First-principles data

Germanium in an interstitial position in c-silicon (charge +1, spin 1/2, about C3v symmetry, nucleus: Si with 4 Si at 2.35 to 2.36 Å, 5.76 Å from the atom with the most spin, mean of 3 alike) was studied in HSE06 (remark: this charge is never the stable one; probably depends on the cell's size), where its Voronoi spin population of the atom equals 0.004 electrons and its s-orbital spin population in the atom's PAW sphere equals 0.003 electrons.